DFT-PBEsol gives dimagnesium silicide (space group Fm3̄m, #225) a lowest optical phonon at the zone centre (negative if imaginary) of 259.1 cm⁻¹.
PET-OMAD-S (machine-learned potential) gives Ge₃Na (space group Pm3̄m, #221) a lowest optical phonon at the zone centre (negative if imaginary) of -91.60 cm⁻¹.
PET-OMat-S (machine-learned potential) predicts that Co₃NiPdPt (space group Pmm2, #25) has a lowest optical phonon at the zone centre (negative if imaginary) of 77.58 cm⁻¹.
PET-OMat-S (machine-learned potential) predicts that titanium orthosilicate (space group Cmmm, #65) ((001) biaxial strain, ε = -1%) has a lowest optical phonon at the zone centre (negative if imaginary) of 97.14 cm⁻¹.
DFT (LDA) predicts that fluorite-type Al2Cu (space group Fm-3m) (-3% biaxial strain in the (001) plane) has a lowest optical phonon at the zone centre (negative if imaginary) of 267.4 cm⁻¹.
DFT-PBE gives Co₃PtSi₄ (space group R3, #146) a lowest optical phonon at the zone centre (negative if imaginary) of 114.6 cm⁻¹.
DFT-PBEsol predicts that AuInSb₂ (space group P3m1, #156) has a lowest optical phonon at the zone centre (negative if imaginary) of 26.11 cm⁻¹.
DFT-PBE gives hcp Au (space group P63/mmc) (+1% biaxial strain in the (11-20) plane) a lowest optical phonon at the zone centre (negative if imaginary) of 33.11 cm⁻¹.
GFN1-xTB (tight binding) predicts that Ge₂Si (space group Fm3̄m, #225) has a lowest optical phonon at the zone centre (negative if imaginary) of 120.1 cm⁻¹.
PET-OMat-S (machine-learned potential) gives lanthanum trifluoride (space group Pnma, #62) a lowest optical phonon at the zone centre (negative if imaginary) of 75.06 cm⁻¹.
DFT-PBE predicts that rhombohedral elemental antimony (space group R3̄m, #166) ((0001) biaxial strain, ε = -1%) has a lowest optical phonon at the zone centre (negative if imaginary) of 117.8 cm⁻¹.
PBE+D3(BJ) gives 1T-niobium(IV) selenide ((0001) biaxial strain, ε = -1.5%) a lowest optical phonon at the zone centre (negative if imaginary) of 151.9 cm⁻¹.
MACE-MPA-0 (machine-learned potential) predicts that a sheet of ZrS2 (+2.4% uniaxial strain in its plane, at right angles to a shortest lattice vector) has a lowest optical phonon at the zone centre (negative if imaginary) of 152.4 cm⁻¹.
PET-OMAD-S (machine-learned potential) predicts that Si₂TaTi (space group Cmmm, #65) ((010) biaxial strain, ε = +1.6%) has a lowest optical phonon at the zone centre (negative if imaginary) of -48.78 cm⁻¹.
DFT-PBEsol predicts that cubic lutetium dihydride (+1.5% (110) biaxial strain, out-of-plane dimension fixed) has a lowest optical phonon at the zone centre (negative if imaginary) of 943.3 cm⁻¹.
vdW-DF-cx gives a sheet of PbFI a lowest optical phonon at the zone centre (negative if imaginary) of 42.71 cm⁻¹.
DFT-PBEsol gives RbLi4La (space group P6/mmm) (-1% uniaxial strain along [0001]) (remark: doubtful) a lowest optical phonon at the zone centre (negative if imaginary) of -41.30 cm⁻¹.
MACE-MPA-0 (machine-learned potential) gives CuPt-type In₀.₅Ga₀.₅P ((0001) biaxial strain, ε = +1.5%) a lowest optical phonon at the zone centre (negative if imaginary) of 68.39 cm⁻¹.
SevenNet-l3i5 (machine-learned potential) gives Ag₄Cu₂GaSi (space group R3̄m, #166) a lowest optical phonon at the zone centre (negative if imaginary) of 27.31 cm⁻¹.
PET-OMat-S (machine-learned potential) predicts that ScAlP2 (space group R3m) has a lowest optical phonon at the zone centre (negative if imaginary) of 65.57 cm⁻¹.
DFT-PBE gives ReO3-type tungstic oxide (uniaxially strained by -3% along [110], zero transverse strain) a lowest optical phonon at the zone centre (negative if imaginary) of -313.3 cm⁻¹.
DFT-r2SCAN gives AlC (space group P6₃/mmc, #194) a lowest optical phonon at the zone centre (negative if imaginary) of 173.3 cm⁻¹.
PET-MAD-S 1.6 (machine-learned potential) predicts that CdZnO2 (space group P-4m2) (-0.75% uniaxial strain along [100]) has a lowest optical phonon at the zone centre (negative if imaginary) of 99.54 cm⁻¹.
SevenNet-l3i5 (machine-learned potential) gives AsPS₈Y₂ (space group I4̄m2, #119) a lowest optical phonon at the zone centre (negative if imaginary) of -47.46 cm⁻¹.